Calculated properties

## 2H-aluminum nitride, Ca-on-Al substitution adjacent to a Li-on-Al substitution
DFT (r2SCAN) results
E_bind for (Ca_Al-Li_Al)⁰ formed from Ca_Al⁰ + Li_Al⁰ (energy released on pairing): 0.63 eV
E_bind for (Ca_Al-Li_Al)²⁻ formed from Ca_Al⁻ + Li_Al⁻ (energy released on pairing): -0.05 eV
E_bind for (Ca_Al-Li_Al)³⁻ formed from Ca_Al⁻ + Li_Al²⁻ (energy released on pairing): -0.87 eV

## alpha-quartz SiO2 (space group P3221), Hf on Si's site next to Mg on Si's site
hybrid DFT (HSE06) results
E_bind for (Hf_Si-Mg_Si)⁻ formed from Hf_Si⁰ + Mg_Si⁻ (energy released on pairing): 0.55 eV
E_bind for (Hf_Si-Mg_Si)²⁻ formed from Hf_Si⁰ + Mg_Si²⁻ (energy released on pairing): -0.05 eV

## baddeleyite-type hafnium oxide, Sn-on-Hf substitution adjacent to an Y-on-Hf substitution
PBE0 results
E_bind for (Sn_Hf-Y_Hf)⁰ formed from Sn_Hf⁰ + Y_Hf⁰ (energy released on pairing): 0.24 eV
E_bind for (Sn_Hf-Y_Hf)⁻ formed from Sn_Hf⁰ + Y_Hf⁻ (energy released on pairing): 0.09 eV
E_bind for (Sn_Hf-Y_Hf)³⁻ formed from Sn_Hf²⁻ + Y_Hf⁻ (energy released on pairing): -0.36 eV

## sapphire (alumina), C-on-Al substitution adjacent to a F-on-O substitution
DFT (r2SCAN) results
remark: C_Al–F_O(-4) can rearrange into a lower defect; C_Al–F_O(-4) has rearranged away from the named sites; C_Al–F_O(-4) may not be converged; C_Al–F_O can rearrange into a lower defect; the host may rearrange around C_Al(-3)
E_bind for (C_Al-F_O)⁴⁻ formed from C_Al³⁻ + F_O⁻ (energy released on pairing): 5.59 eV

## monoclinic zirconia, La-on-Zr substitution adjacent to a Sr-on-Zr substitution
DFT (r2SCAN) results
remark: the host may rearrange around La_Zr–Sr_Zr(0); the host may rearrange around Sr_Zr(0)
E_bind for (La_Zr-Sr_Zr)⁰ formed from La_Zr⁰ + Sr_Zr⁰ (energy released on pairing): 0.83 eV

## h-BN (space group P63/mmc), Be on B's site next to a vacancy of B
DFT (r2SCAN) results
remark: Be_B–v_B(0) can rearrange into a lower defect; Be_B–v_B(0) has rearranged away from the named sites; Be_B–v_B can rearrange into a lower defect; v_B can rearrange into a lower defect
E_bind for (Be_B-V_B)⁰ formed from Be_B⁰ + V_B⁰ (energy released on pairing): 1.87 eV

## monoclinic gallium oxide, O vacancy adjacent to interstitial H
hybrid DFT (HSE06) results
remark: the atom fills the vacancy
E_bind for n-type limit, E_F = E_c (energy released on pairing): 0.47 eV
E_bind for neutral pair from neutral constituents (energy released on pairing): 0.47 eV

## 4H-silicon carbide, As-on-Si substitution adjacent to a Si-on-C antisite defect
hybrid DFT (HSE06) results
remark: As_Si–Si_C can rearrange into a lower defect
E_bind for n-type limit, E_F = E_c (energy released on pairing): 0.69 eV

## wurtzite ZnO (space group P63mc), S on O's site next to S on O's site
hybrid DFT (HSE06) results
E_bind for E_F = E_v + E_g/2 (energy released on pairing): -0.07 eV
E_bind for n-type limit, E_F = E_c (energy released on pairing): -0.07 eV
E_bind for neutral pair from neutral constituents (energy released on pairing): -0.07 eV

## hexagonal La2O3 (space group P-3m1), Ge on La's site next to interstitial H
hybrid DFT (HSE06) results
remark: some electrons of Ge_La–H_i(-3) may be the host's own; the host may rearrange around Ge_La–H_i(-3)
E_bind for (Ge_La-Hᵢ)³⁻ formed from Ge_La²⁻ + Hᵢ⁻ (energy released on pairing): -0.23 eV

## ordered Hf₀.₅Zr₀.₅O₂ (space group Pc), Ga-on-Hf substitution adjacent to a Sr-on-Hf substitution, compositionally ordered alloy
hybrid DFT (HSE06) results
remark: the host may rearrange around Ga_Hf–Sr_Hf(0); the host may rearrange around Ga_Hf(+1); the host may rearrange around Sr_Hf(+2)
E_bind for Fermi level at the host's own trapped hole's level (energy released on pairing): 0.38 eV

## bixbyite indium oxide (space group Ia3̄), W-on-In substitution adjacent to a Zn-on-In substitution
PBE0 results
E_bind for (W_In-Zn_In)²⁺ formed from W_In³⁺ + Zn_In⁻ (energy released on pairing): 1.47 eV

## beta-silicon nitride (space group P6₃/m), C-on-N substitution adjacent to a Si-on-N antisite defect
hybrid DFT (HSE06) results
remark: the host may rearrange around C_N–Si_N(+2)
E_bind for (C_N-Si_N)²⁺ formed from C_N⁺ + Si_N⁺ (energy released on pairing): 0.95 eV

## alpha-gallium nitride, Sn-on-Ga substitution adjacent to interstitial F
hybrid DFT (HSE06) results
remark: F_i can rearrange into a lower defect
E_bind for p-type limit, E_F = E_v (energy released on pairing): -0.47 eV
E_bind for E_F = E_v + E_g/2 (energy released on pairing): 0.80 eV
E_bind for n-type limit, E_F = E_c (energy released on pairing): 0.80 eV
E_bind for neutral pair from neutral constituents (energy released on pairing): 3.32 eV

## diamond cubic silicon, substitutional Te adjacent to a native Si interstitial
hybrid DFT (HSE06) results
remark: the host may rearrange around Te_Si–Si_i(0)
E_bind for p-type limit, E_F = E_v (energy released on pairing): -0.77 eV
E_bind for E_F = E_v + E_g/2 (energy released on pairing): 1.52 eV
E_bind for n-type limit, E_F = E_c (energy released on pairing): 2.24 eV
E_bind for neutral pair from neutral constituents (energy released on pairing): 2.29 eV